DFT results

[HISS] Ti3Ga [Pm-3m], (111) surface, 9.2 Å film (remark: doubtful: it includes the strain energy of another functional's geometry): surface energy per unit area = 2.11 J/m2
[HLE17] C3NH5Br [P-1, #2] (remark: doubtful): hole effective mass m_h* harmonically averaged over directions = 4.880 m0
[HSE06] La3O2Sn [I4/mmm, #139], H atom occupying an O lattice site (H_{O}), 1 in 10: electronic DOS in a window of about ±0.4 eV centered on the Fermi energy = 0.351 states/eV per atom
[HSE06] rutile O2Sn, Zr atom occupying a Sn lattice site (Zr_{Sn}), 25% Zr: calculated maximum gap around the Fermi energy = 3.643 eV, calculated E_LUMO − E_HOMO = 3.643 eV [expt.: undoped O2Sn (P42/mnm): band gap 3.6 eV (bulk)]
[r2SCAN] tetragonal O3W [P4/ncc, #130], Rh atom occupying a W lattice site (Rh_{W}), 1 in 8: cell length a = 5.205 Å, lattice constant c = 7.919 Å, average bond length at the dopant site (5 nearest neighbors) = 1.880 Å, volume change per atom = -0.959 %
[HSE06] Al2Pt3Sc [P6_3/mmc, #194]: calculated band-gap energy = 0.00 eV
[MACE-MPA-0 (machine-learned potential)] AlAsGa2S2Te [Cm, #8]: formation energy per atom = -0.53 eV/atom
[r2SCAN+rVV10] OII-HfO2, Cd atom occupying a Hf lattice site (Cd_{Hf}), 1 in 8: substitution energy E_sub = 10.97 eV
[HSE06] InGa3N2Sb2 [Cm], (010) surface, 5.7 Å film: electron affinity (EA) = 4.04 eV
[MS-PBEl] Cr7Se8 [C2/m, #12], Br atom occupying a Se lattice site (Br_{Se}) (site 1 of 3), 1 in 16 (remark: doubtful: it includes the strain energy of another functional's geometry): substitution energy E_sub = 1.08 eV
[r2SCAN+SOC] chalcopyrite P2SnZn, Lu atom occupying a Sn lattice site (Lu_{Sn}), 1 in 10 (remark: doubtful: it includes the strain energy of another functional's geometry): substitution energy E_sub = -0.86 eV
[HISS] HfTi4C2N3 [C2/m], neutral N-on-C antisite, 30-atom cell: electronic DOS in a window of about ±0.4 eV centered on the Fermi energy = 0.260 states/eV per atom
[PBEsol] C6Ta2WZr3 [P1, #1], Si atom occupying a C lattice site (Si_{C}) (next to 2 Ta, 1 W and 3 Zr), 1 in 18: cell length a = 3.241 Å, lattice parameter b = 6.468 Å, lattice constant c = 7.199 Å, average bond length at the dopant site (6 nearest neighbors) = 2.450 Å, volume change per atom = 2.918 %
[r2SCAN] Bi2O5Sr2 [P2_1/m, #11], Zr atom occupying a Bi lattice site (Zr_{Bi}) (site 1 of 2), 1 in 8: calculated maximum gap around the Fermi energy = 2.607 eV, calculated E_LUMO − E_HOMO = 0.000 eV
[optB88-vdW] Ag2GeTe3 [Imm2, #44], (010) facet, 13.1 Å film: electronic DOS in a window of about ±0.2 eV centered on the Fermi energy = 0.295 states/eV per atom
[MACE-MPA-0+D3(BJ) (machine-learned potential)] ZrTi2Sn2S10 [P3m1], neutral O interstitial, 45-atom cell, from the pure elements: formation energy = -1.41 eV
[r2SCAN] RhAu8 [I4/mmm], (001) surface, 4.1 Å film (remark: doubtful): vacuum work function = 5.43 eV
[PBEsol] BiBrMgS2 [C2/m, #12]: Θ_D (elastic) = 253.1 K
[HSE06] AlBaHSn [P3m1, #156], (11-20) facet, 4.6 Å film: calculated band-gap energy = 0.81 eV
[HSE06] ordered HgS0.125Te0.875 [Fmm2, #42], neutral missing Hg atom (v_{Hg}) (site 1 of 4), 32-atom cell, from the pure elements (remark: doubtful: it includes the strain energy of another functional's geometry): formation energy = 1.91 eV
[r2SCAN] AlAu2Ti5 [I4/mmm, #139], neutral Al antisite on the Ti site (Al_{Ti}) (next to 2 Al, 4 Au and 6 Ti), 32-atom cell: average outward movement of the atoms coordinating the defect site = 0.005 Å, largest displacement magnitude among host-lattice atoms = 0.055 Å
[r2SCAN] K2S4SrZn2 [C2/m, #12]: hole effective mass m_h* harmonically averaged over directions = 0.956 m0
[r2SCAN] SrNiF4 [Cmc21], (010) surface, 14.3 Å film (remark: not the ground state): electron affinity (EA) = 3.54 eV
[WC] CuMgPd2, (110)-oriented film, about 11 Å thick, with Au for the outermost Cu: calculated band-gap energy = 0.00 eV
[BLYP] Pd3AuSn2Sb6 [R-3], Cu substituting for Pd, 1 in 6 (remark: doubtful: it includes the strain energy of another functional's geometry): substitution energy E_sub = 1.25 eV
[PBEsol] HgMg2S4Zn [I-42m, #121], (100) facet, 14.2 Å film: electron affinity (EA) = 4.17 eV
[HSE06] ordered Sn0.25Si0.75 [Imm2, #44], (010) facet, 13.2 Å film, hydrogen-capped: calculated minimum direct energy gap = 0.875 eV
[HISS] Ba2Bi2Sn [Immm, #71], (001) facet, 15.3 Å film: calculated band-gap energy = 0.00 eV
[HSE12] Cu3Au-type Pt3Zr, (111) facet, 9.2 Å film (remark: doubtful): electronic DOS in a window of about ±0.2 eV centered on the Fermi energy = 0.351 states/eV per atom
[HSE06] chalcopyrite BCuSe2, Pd atom occupying a Cu lattice site (Pd_{Cu}), 10% Pd: calculated E_LUMO − E_HOMO = 1.027 eV, net spin magnetization integrated over the cell = 1 μ_B, maximum spin magnetic moment on a single atom = 0.528 μ_B
[HSE06] GeMoSiTi [Pmm2, #25]: electronic DOS in a window of about ±0.4 eV centered on the Fermi energy = 0.431 states/eV per atom
[HSE12s] CaGe2Zn3 [C2/m, #12], (100) facet, 14.4 Å film: vacuum work function = 4.23 eV